Calculated properties

compound  method  remark  result
a-(TiO2)0.534(PbO)0.419(Nb2O5)0.047  r2SCAN+rVV10  a learned potential made the glass  mass density (ρ) 6.08 g/cm^3
a-La0.53Al0.29Sr0.18O1.097N0.209  r2SCAN+rVV10  a learned potential made the glass  mass density (ρ) 5.19 g/cm^3
a-Cu60Si40 (at.%)  r²SCAN  a learned potential made the glass  mass density (ρ) 6.181 g/cm^3; mean coordination 10.31; average bond distance 2.519 Å; formation energy relative to the pure elements 0.108 eV/atom
amorphous Sb38S24Te24Se14  r2SCAN+rVV10  a learned potential made the glass  mass density (ρ) 5.09 g/cm^3
a-(SiO2)0.68(CaO)0.26(MgO)0.06  r2SCAN+rVV10  a learned potential made the glass  mass density (ρ) 2.56 g/cm^3
a-(SiO2)0.765(Al2O3)0.191(B2O3)0.043  r2SCAN+rVV10  a learned potential made the glass  mass density (ρ) 2.291 g/cm^3; Young's modulus E 70.082 GPa; average cation coordination 3.953; average bond distance 1.650 Å; formation energy relative to the pure elements -2.976 eV/atom
a-(Ga2O3)0.444(SnO2)0.496(In2O3)0.06  r2SCAN+rVV10  a learned potential made the glass  mass density (ρ) 5.961 g/cm^3; Young's modulus E 128.981 GPa; average cation coordination 5.163; average bond distance 1.987 Å; formation energy relative to the pure elements -1.889 eV/atom
a-Si0.71Ta0.19Ti0.1O1.069N0.684  a learned potential  -  mass density (ρ) 3.837 g/cm^3; atomic number density 74.160 atoms/nm³; mean coordination of the cations 4.260
amorphous Sn54In46 oxide  r2SCAN+rVV10  a learned potential made the glass  mass density (ρ) 6.73 g/cm^3
a-(SnO2)0.691(Al2O3)0.212(ZnO)0.097  r2SCAN+rVV10  a learned potential made the glass  mass density (ρ) 5.64 g/cm^3
a-Ge11As11Se78  r2SCAN+rVV10  a learned potential made the glass  mass density (ρ) 4.23 g/cm^3
a-(Ta2O5)0.52(Al2O3)0.48  r2SCAN+rVV10  a learned potential made the glass  mass density (ρ) 6.09 g/cm^3